Simulation summary

CuZnIn in F-43m | HSE06 | bulk modulus 70 GPa
ordered In0.4Ga0.2Al0.4N in Cm | r²SCAN | density 5.640 g/cm³ | mean distance to the nearest neighbour 1.952 Å | lattice constant a 17.03 Å | lattice constant b 3.262 Å | lattice constant c 4.666 Å | β of the conventional cell 105.9 °
RuCu in Amm2 | HSE06 | formation energy 0.33 eV per atom
HfRhPtAu in Pmmm | LDA | lowest optical phonon at the zone centre (negative if imaginary) 108.8 cm⁻¹
HgSnF6 in R-3, on the lattice of HgPbF6 | DD-r2SCANH | theoretical band gap 7.39 eV
LuScTe in P4/nmm | rSCAN (remark: doubtful: it includes the strain energy of another functional's geometry) | formation energy -0.87 eV per atom
SNF in P-421c, at 2 GPa | rVV10 | lowest optical phonon at the zone centre (negative if imaginary) 58.81 cm⁻¹
Ag4TiTe4 in I-42m, -1.5% biaxial strain parallel to (110) | r²SCAN | strain normal to the (110) plane 1.388 %
B2NP in I-42d | GFN1-xTB (tight binding) | hole mass (harmonic mean over directions) 1.415 m_e | shear modulus (Hill average) 205.2 GPa | Young's modulus (Hill average) 480.5 GPa | elastic constant C11 462.4 GPa | elastic constant C12 133.1 GPa
Cd6S3Se2Te in P-4m2 | B1WC | theoretical smallest direct gap 1.298 eV
Sc3Ni2Cd in P4/mmm | HSE06 | formation energy -0.45 eV per atom
HfMoNiSi2 in I-4m2 | HSE06 | volume 14.9 Å³ per atom
YRh4P3 in P4/mmm, on the lattice of CaRh4P3 | LDA | density of states within about 0.2 eV of the Fermi level 0.440 states/eV per atom
K5AuIBr3 in Cm | PBEsol | mean electron effective mass 0.90 electron masses
FrCs3Br4Cl4 in Amm2 | HSE06 (remark: doubtful) | hole mass (harmonic mean over directions) 1.665 m_e
BaRaSe2 in P4/mmm, 1 + 1 superlattice | PBEsol | volume 36.8 Å³ per atom
LuInV2O8 in I-4m2 | r²SCAN | density 5.760 g/cm³ | mean distance to the nearest neighbour 1.789 Å | lattice constant a 6.925 Å | lattice constant c 6.248 Å | mean distance from Lu to its 8 nearest neighbours 2.313 Å | mean distance from In to its 8 nearest neighbours 2.312 Å
PtAl in Pmmn | HSE06 | density of states within about 0.2 eV of the Fermi level 0.270 states/eV per atom | mean Fermi velocity 8.588 10⁵ m/s
PdCuO2 in R-3m | PET-OMat-S (machine-learned potential) | bulk modulus 152 GPa
PtAu2Zn3 in P4/mmm, at the lattice parameters of NiAu2Zn3 | HSE06 | theoretical band gap 0.00 eV
BaLaS2F in P4/nmm | HSE06 | lowest optical phonon at the zone centre (negative if imaginary) 15.51 cm⁻¹
CsNaS in P-6m2 | vdW-DF-cx | theoretical band gap 2.03 eV
Li2TlGaSe4 in I-4 | r²SCAN | static dielectric constant 10.3
Sc3Co in P63/mmc | PBEsol | lowest optical phonon at the zone centre (negative if imaginary) -118.2 cm⁻¹
ordered GeSe0.25Te0.75 in Cmmm | LDA | formation energy -0.08 eV per atom
MgSc2Se in R-3m | MACE-MPA-0 (machine-learned potential) | lowest optical phonon at the zone centre (negative if imaginary) 135.4 cm⁻¹
MgCdZnS3 in P3m1, -3.6% biaxial strain parallel to (0001) | r²SCAN | energy relative to the unstrained cell 22.12 meV/atom | mean in-plane stress, positive in tension -4.451 GPa
magnesium telluride in F-43m | r²SCAN | lattice constant a 6.460 Å | density 3.742 g/cm³ | mean distance to the nearest neighbour 2.797 Å | shortest distance from Te to its first shell of neighbours 2.797 Å | longest distance from Te to its first shell of neighbours 2.797 Å [measured: a = 6.42 Å (zincblende); MgTe (wurtzite, P63mc): density 3.85 g/cm³]
La4NiAl3 in Pmm2 | AM05 | density of states within about 0.2 eV of the Fermi level 1.091 states/eV per atom
TiIrGe in F-43m | PBEsol+DMFT | largest lasting moment of a d shell in the paramagnet 0.266 μB | largest instantaneous moment of a d shell 1.562 μB | mass enhancement of the quasiparticles 1.133
Ca2ZnO3 in Immm, at the lattice parameters of Sr2ZnO3 | HSE06 | theoretical smallest direct gap 3.055 eV
Mg4ZrSnO8 in P2/m | SOGGA | static dielectric constant 14.0